First-principles data

* Cu (Fm3̄m), substitutional Al-F pair (both on Cu sites), 108-site supercell, 4.05 Å apart, on lattice sites 3.57 Å apart, sharing no host neighbours: DFT (r2SCAN) relaxation volume difference ΔΩ_rel (pair minus sum of isolated defects) 0.3 Å3, maximum displacement d_max of the host atoms 0.07 angstrom, Bader charge on Al 1.76 e, shortest aluminum-copper distance 2.53 angstrom, Al off-site displacement 0.01 angstrom, Bader charge on F -0.75 e